Simulation summary

Compound, Symmetry, Theory, Remark, "ρ0 per at.% excess La (dilute limit, Al vacancies) [micro-ohm cm]"
cubic Al2La, Fd-3m, r2SCAN + defect scattering theory, not checked against measurements; this defect holds the excess only below a site fraction of about 4e-08 at 400 °C, 82.8